DFT results

Compound & Space group & System & Functional & Remark & Energy of formation [eV] \\
\hline
trigonal Y$_{3}$RuAl$_{3}$Sn$_{2}$ & P31m & neutral tin vacancy (V$_{\mathrm{Sn}}$), 27 atoms per supercell, pure elements as reference & optB86b-vdW & doubtful: it includes the strain energy of another functional's geometry & 2.57 \\
monoclinic InAl$_{7}$P$_{5}$As$_{3}$ & Cm & neutral aluminum vacancy (V$_{\mathrm{Al}}$) (site 7 of 7), 32 atoms per supercell, pure elements as reference & DFT-LDA & doubtful: it includes the strain energy of another functional's geometry & 3.89 \\
Pd14CuBi & Amm2 & neutral Bi-on-Pd antisite (site 7 of 7), 32-atom cell, from the pure elements & rev-vdW-DF2 & doubtful: it includes the strain energy of another functional's geometry & 0.21 \\
tetragonal Y$_{2}$GaSi$_{2}$ & P4/mbm & neutral silicon-on-gallium antisite defect (Si$_{\mathrm{Ga}}$), 30 atoms per supercell, pure elements as reference & r²SCAN & - & 0.63 \\
triclinic BiSb$_{5}$SeTe$_{8}$ & P1 & neutral tellurium vacancy (V$_{\mathrm{Te}}$) (site 8 of 8), 30 atoms per supercell, pure elements as reference & revTPSS & doubtful: it includes the strain energy of another functional's geometry & 1.67 \\
trigonal Ti$_{6}$ZnAs$_{2}$ & P31m & neutral arsenic vacancy (V$_{\mathrm{As}}$), 54 atoms per supercell, pure elements as reference & HSE & doubtful: it includes the strain energy of another functional's geometry & 4.89 \\
orthorhombic Co$_{5}$PdNi$_{6}$ & Cmmm & neutral cobalt vacancy (V$_{\mathrm{Co}}$) (site 1 of 3), 36 atoms per supercell, pure elements as reference & r²SCAN & - & 1.91 \\
trigonal MgZn$_{2}$S$_{2}$Te & P3m1 & neutral magnesium-on-zinc antisite defect (Mg$_{\mathrm{Zn}}$) (next to 1 S and 3 Te), 54 atoms per supercell, pure elements as reference & AM05 & doubtful: it includes the strain energy of another functional's geometry & -0.74 \\
orthorhombic Mg$_{2}$Cd$_{4}$SeTe$_{5}$ & Pmm2 & neutral magnesium vacancy (V$_{\mathrm{Mg}}$) (site 1 of 2), 24 atoms per supercell, pure elements as reference & DFT-LDA & doubtful: it includes the strain energy of another functional's geometry & 4.17 \\
Sc4Ag2InAl & R-3m & neutral Ag-on-Sc antisite (next to 4 Ag, 3 Al, 1 In and 6 Sc), 32-atom cell, from the pure elements & r²SCAN & - & 1.00 \\
tetragonal TaMo$_{7}$ & P4/mmm & neutral tantalum vacancy (V$_{\mathrm{Ta}}$), supercell of 32 atoms, under tantalum-rich conditions & MS-B86bl & doubtful: it includes the strain energy of another functional's geometry & 4.14 \\
rhombohedral MgZn$_{6}$Se$_{7}$ & R3m & neutral selenium vacancy (V$_{\mathrm{Se}}$) (site 2 of 7), 42 atoms per supercell, pure elements as reference & GGA-PBEsol & - & 3.48 \\